MgZnGa2Al2O8 (Imm2) was studied in WC, where its mixing enthalpy with respect to Imma ZnGaAlO4 and Imma MgGaAlO4 equals -1.690 meV per atom.